Simulation summary

| crystal | system | functional | remark | calculated bandgap energy (counting any defect levels) [eV] |
|---|---|---|---|---|
| m-ZrO2 (space group P21/c) with substitutional Y at 12.5% and Si at 6.25% of cation sites plus charge-compensating vacancies at 3.12% of O sites | fully relaxed Zr26Y4Si2O62 supercell, one special quasi-random structure | HSE06 on r2SCAN+rVV10 geometries | not checked against measurements; the monoclinic phase is strongly distorted | 5.4 |
| monoclinic (P21/c) ZrO2 with Y on 6.25% of the cation sites, Si on 3.12% of the cation sites and compensating vacancies on 1.56% of the O sites | stress-free, one quasi-random Zr29Y2SiO63 cell | HSE | not checked against measurements | 5.4 |
| cation-vacancy-compensated O-doped zinc blende GaN (O on 12.5% of anion sites, vacancies on 4.17% of cation sites) | relaxed lattice, Ga46N42O6 simulation cell | DFT-LDA | the same calculation in HSE06 missed its lab check | 1.3 |
| Hf0.5Zr0.5O2 in the orthorhombic Pbcn structure with 3.12% Mg on the cation sublattice and 1.56% charge-compensating vacancies on the O sublattice | fully relaxed Zr16Hf15MgO63 supercell, one special quasi-random structure | HSE06 on r2SCAN+rVV10 geometries | not checked against measurements | 5.5 |